Relaxed structures from a DFT study of these cases:
- a Si dangling bond (backed by three Si, a centre of the Pb family) with added F near the interface of SiO2 on Si(001) (model 2)
- a Si dangling bond (backed by three Si, a centre of the Pb family) near the interface of SiO2 on Si(001) (model 2)

They can include metastable forms and reference structures, such as a clean host or a free molecule. Learned potentials proposed many of the starting structures, and made any amorphous part.

A periodic cell (FH5O84Si167), relaxed in HSE06:
257
Lattice="12.1738 0 0 0 12.1738 0 0.0833 -0.0539 29.9199" pbc="T T T"
H 12.097 8.16 0.072
Si 9.045 6.939 0.229
Si 7.029 10.742 0.558
Si 4.105 5.25 0.684
O 7.833 7.92 0.692
Si 0.929 0.404 0.841
O 8.596 5.567 0.953
Si 10.051 3.006 1.113
O 3.889 6.798 1.088
Si 11.142 7.745 1.111
H 3.523 1.223 1.17
Si 4.911 1.751 1.245
Si 0.01 4.095 1.238
O 2.042 11.426 1.171
Si 10.909 11.636 1.286
O 2.984 9.097 1.906
Si 7.309 8.84 1.961
Si 6.151 0.046 2.23
Si 1.126 2.335 2.309
Si 8.732 4.586 2.256
Si 4.739 3.755 2.381
Si 3.541 7.651 2.434
Si 9.92 1.146 2.501
Si 12.043 6.065 2.482
Si 10.989 9.646 2.485
Si 2.512 10.56 2.472
Si 5.585 8.004 3.526
Si 6.736 4.267 3.55
Si 9.027 9.185 3.635
Si 4.354 11.492 3.627
Si 7.929 0.657 3.651
Si 2.955 3.002 3.685
Si 1.79 6.673 3.712
Si 10.268 5.455 3.84
Si 0.633 10.216 3.841
Si 11.646 1.812 3.887
Si 6.127 6.123 4.905
Si 3.677 1.161 4.979
Si 7.305 2.473 5.001
Si 4.937 9.714 5.031
Si 8.489 10.99 5.029
Si 2.388 4.834 5.054
Si 9.633 7.348 5.056
Si 0.046 12.102 5.135
Si 10.97 3.652 5.17
Si 1.22 8.424 5.178
Si 4.287 5.475 6.31
Si 1.894 0.559 6.419
Si 5.484 1.825 6.355
Si 9.109 3.029 6.432
Si 7.852 6.699 6.411
Si 11.498 7.882 6.437
Si 3.101 9.09 6.409
Si 6.703 10.357 6.414
Si 10.334 11.535 6.408
Si 0.617 4.267 6.49
Si 6.093 0.009 7.741
Si 4.879 3.656 7.716
Si 3.678 7.266 7.745
Si 9.738 1.188 7.763
Si 1.25 2.393 7.77
Si 8.497 4.869 7.766
Si 12.14 6.085 7.819
Si 7.276 8.526 7.771
Si 10.936 9.723 7.782
Si 2.482 10.916 7.775
Si 7.92 0.579 9.108
Si 11.584 1.772 9.113
Si 3.067 3.033 9.113
Si 6.684 4.246 9.123
Si 1.832 6.712 9.118
Si 5.461 7.912 9.131
Si 9.107 9.114 9.121
Si 0.62 10.327 9.111
Si 4.291 11.567 9.119
Si 10.316 5.456 9.151
Si 2.442 4.871 10.448
Si 3.667 1.198 10.487
Si 7.285 2.385 10.457
Si 10.943 3.593 10.454
Si 6.097 6.096 10.472
Si 9.724 7.311 10.483
Si 1.225 8.531 10.501
Si 4.869 9.752 10.486
Si 8.526 10.939 10.483
Si 12.193 12.127 10.503
Si 9.115 2.953 11.798
Si 0.6 4.247 11.772
Si 4.271 5.48 11.808
Si 7.909 6.726 11.843
Si 11.542 7.933 11.841
Si 6.697 10.362 11.832
Si 1.858 0.556 11.864
Si 5.485 1.784 11.858
Si 3.043 9.182 11.858
Si 10.362 11.494 11.859
Si 1.247 2.437 13.114
Si 8.5 4.817 13.072
Si 12.122 6.065 13.113
Si 3.686 7.333 13.131
Si 9.703 1.126 13.189
Si 4.906 3.653 13.159
Si 7.353 8.597 13.209
Si 10.978 9.713 13.31
Si 2.428 10.937 13.339
Si 6.035 12.118 13.251
Si 11.591 1.795 14.413
Si 10.271 5.418 14.441
Si 1.795 6.739 14.362
Si 3.077 3.038 14.469
Si 6.744 4.259 14.508
Si 5.518 7.958 14.496
Si 7.872 0.506 14.584
Si 9.136 9.16 14.694
Si 4.269 11.491 14.732
Si 0.596 10.331 14.751
Si 10.968 3.589 15.746
Si 2.548 4.981 15.656
Si 7.404 2.435 15.828
Si 6.359 6.198 15.787
Si 9.404 7.1 15.847
Si 3.681 1.288 15.923
Si 12.131 0.141 15.968
Si 1.149 8.335 15.969
Si 4.857 9.563 16.101
Si 8.487 10.978 16.147
O 7.872 6.644 16.406
Si 0.624 4.448 16.904
Si 4.227 6.032 16.988
Si 11.483 7.246 17.12
Si 10.102 0.277 17.221
Si 5.572 1.992 17.176
Si 9.351 2.597 17.16
Si 1.797 0.877 17.279
Si 3.207 8.214 17.268
Si 6.738 9.966 17.531
O 12.127 5.808 17.555
O 5.332 3.348 18.038
F 2.196 11.723 18.108
O 6.014 0.857 18.237
Si 1.478 2.969 18.484
O 11.316 7.982 18.547
O 9.129 3.358 18.621
Si 4.275 4.406 18.658
O 3.002 8.476 18.877
O 2.91 3.588 18.978
Si 6.029 11.621 19.01
O 10.019 10.163 19.101
Si 7.263 8.42 19.356
Si 10.54 11.667 19.374
O 6.26 7.132 19.49
O 8.822 7.911 19.454
Si 10.263 8.644 19.547
O 4.564 11.395 19.654
O 0.51 2.944 19.781
O 12.099 11.751 19.843
O 4.862 4.952 20.06
Si 8.921 3.205 20.224
O 7.104 11.697 20.221
O 7.929 1.969 20.504
Si 2.942 8.32 20.487
O 9.675 0.044 20.628
Si 5.382 6.365 20.636
H 7.002 9.234 20.563
O 2.357 0.062 20.849
O 10.343 2.895 20.916
O 1.451 7.896 20.946
Si 8.155 0.453 21.007
O 8.259 4.488 20.963
O 4.084 7.275 20.995
O 10.993 8.681 20.976
Si 3.664 11.275 20.98
Si 0.775 -0.035 21.179
Si 11.921 2.776 21.184
O 3.226 9.742 21.173
Si 12.208 7.923 21.727
O 0.195 1.346 21.777
O 11.706 6.396 21.828
O 6.317 5.979 21.909
O 0.128 3.881 22.277
Si 7.35 4.778 22.287
O 0.628 11.003 22.289
O 4.56 11.67 22.257
H 7.969 0.314 22.452
O 6.595 3.409 22.735
Si 12.004 5.3 22.959
O 0.135 8.652 23.177
O 8.252 5.212 23.567
Si 12.225 10.225 23.561
O 4.986 1.56 23.73
O 1.14 5.79 23.741
Si 4.612 -0.002 23.782
O 10.712 10.746 23.808
O 10.808 5.294 24.026
Si 6.114 2.643 24.078
O 3.163 11.928 24.453
Si 9.415 4.792 24.619
O 5.724 11.398 24.645
O 7.33 1.872 24.834
O 9.545 3.183 24.757
O 8.211 10.626 24.797
O 0.974 10.517 24.863
O 3.223 5.228 25.032
O 5.599 6.353 24.963
O 6.321 8.876 24.975
Si 9.727 11.097 25.039
O 5.465 3.743 25.052
O 9.651 0.539 25.23
Si 1.641 5.408 25.211
Si 6.73 10.385 25.371
Si 8.828 1.918 25.454
Si 4.734 5.094 25.495
Si 2.385 10.993 25.505
O 0.967 3.985 25.637
Si 6.031 7.596 25.896
O 3.295 9.719 25.907
O 9.175 5.473 26.072
O 1.267 6.623 26.217
O 10.313 10.194 26.242
O 2.898 2.451 26.566
Si 1.371 2.916 26.79
O 7.351 7.237 26.752
O 0.439 1.567 26.855
O 4.829 7.901 26.93
O 2.133 11.768 26.896
O 8.764 2.212 27.038
O 6.667 10.536 27
O 4.735 5.139 27.111
H 3.613 2.635 27.179
Si 8.259 6.019 27.289
Si 3.718 8.997 27.299
O 12.013 8.51 27.516
Si 1.081 7.435 27.605
Si 11.125 9.882 27.59
Si 0.893 0.237 27.695
O 7.296 4.799 27.772
O 2.415 8.297 27.945
O 12.002 11.213 27.876
O 5.418 2.904 28.1
O 1.157 3.7 28.169
Si 5.762 4.494 28.158
O 5.489 0.279 28.294
O 4.421 10.036 28.336
Si 5.829 10.857 28.376
O 9.284 0.155 28.534
O 9.127 6.58 28.542
Si 8.865 1.717 28.556
O 0.907 6.284 28.749
O 10.002 9.792 28.778
Si 5.849 1.662 29.06
O 1.265 0.736 29.193
O 7.441 1.806 29.306
Si 1.299 4.797 29.321
O 9.852 2.651 29.426
O 5.471 5.116 29.61
Si 9.393 11.092 29.609
O 2.859 4.742 29.799
